{"compound": "Mg2AsH", "space_group": "P4/mmm", "method": "PET-OMAD-S (machine-learned potential)", "G_VRH [GPa]": 34.86, "Young's modulus (Voigt–Reuss–Hill average) [GPa]": 86.93, "elastic constant C11 [GPa]": 107.5, "elastic constant C12 [GPa]": 43.08, "elastic constant C13 [GPa]": 16.83, "elastic constant C33 [GPa]": 146.9}
{"compound": "Te2 V1", "system": "atomically thin sheet", "method": "PBEsol", "average in-plane Young's modulus of the sheet [N/m]": 50.35, "maximum spin magnetic moment on a single atom [μ_B]": 0.877}
{"compound": "Ge7Si", "space_group": "Cmm2", "system": "-1% biaxial strain in the (001) plane", "method": "Tersoff (force field)", "cell volume per atom [Å3/atom]": 21.9}
{"compound": "C2 Si1 V1", "space_group": "#156", "method": "PET-OMAD-S (machine-learned potential)", "cell volume per atom [Å3/atom]": 10.8}